DFT results

Q: What does PBEsol give for a (311) slab of Au (ca. 9 Å thick, outermost gold exchanged for aluminum)?
A: The calculated band gap is 0.00 eV.

Q: What does PBE give for γ′-AlCu3?
A: The density is 7.227 g/cm³, the mean distance to the nearest neighbour is 2.583 Å, the lattice constant a is 4.227 Å, the lattice constant b is 5.178 Å, the lattice constant c is 4.569 Å and the mean distance from Al to its 12 nearest neighbours is 2.606 Å.

Q: What does PBEsol give for the (11-20) surface of K4ZnAs2 (space group R-3m) (5.7 Å film)?
A: The ionization energy is 2.13 eV.

Task: estimate the PBEsol result for a freestanding sheet of B8C4Se3Te.
Answer: calculated band gap 0.79 eV

Task: estimate the PBEsol result for a neutral cadmium-site vacancy in CdSe3Zn2 (space group #186) (48-atom supercell, elemental reference states) (remark: doubtful).
Answer: defect formation energy 2.72 eV

Q: What does rev-vdW-DF2 give for a freestanding sheet of ordered Sn0.5Ge0.5S2 (space group #88) (1-layer-thick film)?
A: The cleavage energy is 0.36 J/m2.

Q: What does r2SCAN+rVV10 give for InGa3Te4 (space group P3m1)?
A: The calculated widest gap near the Fermi level is 0.426 eV and the calculated gap between filled and empty levels is 0.426 eV.

Q: What does SevenNet-l3i5 (machine-learned potential) give for ordered PbS0.2Se0.8 (space group #71)?
A: The bulk modulus is 47 GPa.

Q: What does HSE06@PBE give for a (11-20) film of CdHgTe2 (about 7 Å thick ({110} on the underlying cubic axes))?
A: The calculated smallest direct gap is 1.609 eV.

Q: What does HSE06@PBE give for a freestanding sheet of F2H4N2Sn (space group #12) (1-layer-thick film)?
A: The calculated smallest direct gap is 5.019 eV.

Task: estimate the PBE result for AlInS3 (space group #161).
Answer: elastic Debye temperature 372.5 K

Q: What does PBE give for Al2Ba3Si2 (space group #71)?
A: The density of states within about 0.4 eV of the Fermi level is 0.466 states/eV per atom.

Q: What does LDA give for a vanadium dopant on a hafnium site (site 2 of 3) in Hf3S7SeZr (space group #1) (site fraction 1/6) (remark: doubtful)?
A: The net spin moment of the cell is 0.999 μB and the largest spin moment on one atom is 0.976 μB.

Q: What does LDA give for 2H-CSi (remark: doubtful: it includes the strain energy of another functional's geometry)?
A: The energy of formation is -0.28 eV/atom.
Experimentally, CSi (phase not stated) has a formation enthalpy of -0.338 eV/atom (298 K, marked uncertain).

Task: estimate the HSE06 result for a freestanding sheet of BiNbS2Se2 (space group #6) (1-layer-thick film) (remark: doubtful: the step to a band edge, which was taken from another method's bands, may not hold here).
Answer: electron affinity 5.09 eV

Q: What does PBE give for Hf2O8SnZr (space group #121)?
A: The static permittivity is 124.4.

Task: estimate the LDA result for a NaCl-type ILi(110) slab (film thickness 4.2 Å).
Answer: ionization energy 6.14 eV
In experiments on ILi (Fm-3m), the ionisation energy is 7.3 eV (photoemission threshold).

Q: What does WC give for MnFe3 (space group Pm-3m) (remark: doubtful)?
A: The density of states within about 0.4 eV of the Fermi level is 1.554 states/eV per atom.

Task: estimate the PBEsol result for B2 CoAl (space group Pm-3m) (remark: doubtful).
Answer: density of states within about 0.4 eV of the Fermi level 0.428 states/eV per atom

Task: estimate the LDA result for CoNiSi4 (space group P4/mmm).
Answer: density of states within about 0.4 eV of the Fermi level 0.206 states/eV per atom

Q: What does LDA give for a tellurium dopant on an iodine site (next to 6 Na) in ordered K0.25Na0.75I (space group #221) (site fraction 1/16)?
A: The net spin moment of the cell is 0.997 μB and the largest spin moment on one atom is 0.356 μB.

Q: What does PBE give for a gold dopant on a cobalt site in Co4NbTi (space group #216) (site fraction 1/16)?
A: The density of states within about 0.4 eV of the Fermi level is 1.328 states/eV per atom.

Q: What does LDA give for an Au2Ga2In(0001) slab (space group #194) (film thickness 6.4 Å) (remark: doubtful: the k-mesh, or the interpolation on it, may be too coarse)?
A: The work function is 4.34 eV.

Q: What does PBE give for Bi substituting for Te (site 3 of 3) in Rb2TeS (space group P3) (1 in 9)?
A: The lattice constant a is 9.662 Å, the lattice constant c is 6.404 Å, the mean distance from the doped site to its nearest neighbour is 2.568 Å and the change in volume per atom is 0.665 %.

Task: estimate the PET-OMat-S (machine-learned potential) result for a freestanding sheet of As2Cl2LuV (space group #6) (1-layer-thick film) (remark: doubtful: it includes the strain energy of another functional's geometry).
Answer: energy of formation -0.94 eV/atom

Task: estimate the HSE06 result for a freestanding sheet of Bi5SbSe6Te3.
Answer: calculated band gap 1.07 eV

Task: estimate the PBE result for a platinum dopant on a copper site in Heusler Cu2InSc (site fraction 1/16) (remark: doubtful: it includes the strain energy of another functional's geometry).
Answer: substitution energy -1.16 eV

Q: What does r2SCAN+D3(BJ) give for Ga2TeSe (space group P63mc)?
A: The volume is 27.5 Å³/atom.

Q: What does PBE give for an antimony dopant on a molybdenum site in CMo (space group #194) (site fraction 1/18) (remark: doubtful: it includes the strain energy of another functional's geometry)?
A: The substitution energy is 5.53 eV.

Task: estimate the optB88-vdW result for a CrO4Ti(100) slab (space group #65) (film thickness 12.7 Å).
Answer: net moment 0.33 μB/atom

Task: estimate the r2SCAN result for N substituting for O (next to 1 W) in WMoO6 (space group P4cc) (1 in 24).
Answer: lattice constant a 5.194 Å, lattice constant c 8.067 Å, mean distance from the doped site to its nearest neighbour 1.799 Å and change in volume per atom 0.399 %

Q: What does PBE+D3(BJ) give for a neutral lithium interstitial in ordered K0.8Na0.2Cl (space group #12) (30-atom supercell, elemental reference states) (remark: doubtful: it includes the strain energy of another functional's geometry)?
A: The defect formation energy is 1.67 eV.